DFT results

Cr2ZrO8 (Pmn21) by r²SCAN → energy above the convex hull 0.0 meV atom⁻¹, E_coh per atom 5.48 eV/atom, density 2.81 g/cm^3
TmTbS₂Br₂ (Pmm2, no. 25) by r2SCAN+rVV10 → electron effective mass along a 0.50 m_0, m_e* along c 0.93 m_0, effective mass of electrons along the crystallographic b axis 1.6 m_0